Simulation summary

Q: What does r²SCAN give for tetragonal BaB2O4 (I422)?
A: The magnetic moment per atom is 0.00 Bohr magnetons per atom.

Task: estimate the r2SCAN+U result for HfTi4O10 (P-421m).
Answer: magnetic moment per atom 0.00 Bohr magnetons per atom

Task: estimate the r²SCAN result for triclinic NaLi3WO5 (P-1).
Answer: magnetic moment per atom 0.00 Bohr magnetons per atom

Q: What does r2SCAN+U give for tetragonal CoGe2O6 (P42/mnm)?
A: The magnetic moment per atom is 0.00 Bohr magnetons per atom.

Task: estimate the HSEsol result for triclinic Mg16Cd7SnSe8S16 (P1).
Answer: magnetic moment per atom 0.00 Bohr magnetons per atom

Task: estimate the HSE06 result for rhombohedral ZrAl8C7 (R-3m).
Answer: magnetic moment per atom 0.00 Bohr magnetons per atom

Q: What does r²SCAN give for orthorhombic MgAl2Ta2WN6 (Cmcm)?
A: The magnetic moment per atom is 0.00 Bohr magnetons per atom.

Q: What does r²SCAN give for monoclinic Si6O11S2 (C2)?
A: The magnetic moment per atom is 0.00 Bohr magnetons per atom.

Task: estimate the r2SCAN+rVV10 result for tetragonal AgHgCdInSe4 (I-4).
Answer: magnetic moment per atom 0.00 Bohr magnetons per atom

Task: estimate the r²SCAN result for monoclinic Ga7TcSi8O28 (P2) (remark: the magnetic order is undecided).
Answer: magnetic moment per atom 0.05 Bohr magnetons per atom

Q: What does r²SCAN give for tetragonal Ni7Pt4Zn2In3N2 (P4/mmm)?
A: The magnetic moment per atom is 0.00 Bohr magnetons per atom.

Q: What does r²SCAN give for monoclinic Na5SbO5 (C2/c)?
A: The magnetic moment per atom is 0.00 Bohr magnetons per atom.